Computed values

At the WC level, TaNbN2 (P-6m2) (P-6m2 order with 25% unlike pairs) (remark: doubtful: it includes the strain energy of another functional's geometry) shows an energy of formation of -1.28 eV per atom.
According to WC, TaAl (Cmmm) has an energy of formation of -0.23 eV per atom. Measurements on TaAl (phase not stated) find a formation enthalpy of -19.2 kcal/mol (298 K).
At the PBE level, MoReMnB2 (Pnnm) shows an energy of formation of -0.35 eV per atom.
According to r2SCAN, HfZrNbN3 (Imm2) (remark: doubtful: it includes the strain energy of another functional's geometry) has an energy of formation of -1.73 eV per atom.
At the MS2 level, NaTaSeS (P-6m2) (remark: doubtful: it includes the strain energy of another functional's geometry) shows an energy of formation of -1.12 eV per atom.
According to LDA, ordered PtS0.75Se0.75Te0.5 (Pm) (remark: doubtful: it includes the strain energy of another functional's geometry) has an energy of formation of -0.23 eV per atom.
At the LDA level, Sr2TiSnO6 (P4/mmm) (remark: doubtful: it includes the strain energy of another functional's geometry) shows an energy of formation of -3.02 eV per atom.
According to r2SCAN, Hf2ZrTiO8 (Pmm2) (remark: doubtful: it includes the strain energy of another functional's geometry) has an energy of formation of -3.57 eV per atom.
At the optB88-vdW level, ScNbSe4 (P-6m2) shows an energy of formation of -0.99 eV per atom.
At the PBEsol level, Au2Pt (P6_3/mmc) shows an energy of formation of 0.15 eV per atom.
According to PBEsol, Cd3Zn5O8 (Pm) (remark: doubtful: it includes the strain energy of another functional's geometry) has an energy of formation of -1.28 eV per atom.
At the PBE+U level, NaFeSn2F11 (C2/m) shows an energy of formation of -2.81 eV per atom.
According to LDA, Bi2TeSe (P3m1) (remark: doubtful: it includes the strain energy of another functional's geometry) has an energy of formation of -0.20 eV per atom.
According to PET-OMAD-S (machine-learned potential), BiSbTe3 (Cc) has an energy of formation of -0.07 eV per atom.
At the PBE level, InSb (Cmcm) shows an energy of formation of -0.01 eV per atom. In experiments on InSb (F-43m), the formation enthalpy is -30.5 kJ/mol (298.15 K).
At the PBE level, Cd2AlNbS6 (R3) shows an energy of formation of -0.75 eV per atom.
According to PBEsol, KNa2CuO2 (I4mm) has an energy of formation of -1.13 eV per atom.
According to r2SCAN, beta-tungsten disilicide (remark: doubtful: it includes the strain energy of another functional's geometry) has an energy of formation of -0.23 eV per atom. Experimentally, WSi2 (I4/mmm) has a formation enthalpy of -91.8 kJ/mol.
According to rSCAN, HfTi2GeO8 (Cm) (remark: doubtful: it includes the strain energy of another functional's geometry) has an energy of formation of -3.08 eV per atom.
According to PBE, TaSnTe4 (P2/m) (remark: doubtful: it includes the strain energy of another functional's geometry) has an energy of formation of -0.21 eV per atom.
According to PBE, CsTlAs2F12 (P-1) has an energy of formation of -2.29 eV per atom.
According to PBE, ErCo4Si (P-6m2) has an energy of formation of -0.33 eV per atom.
According to PBEsol, Mg3Zn4O7 (R3m) (ordered R3m structure with 29% unlike-atom pairs) has an energy of formation of -2.00 eV per atom.
At the PBE+D3(BJ) level, Sn3ZnO4 (Pmm2) shows an energy of formation of -1.26 eV per atom.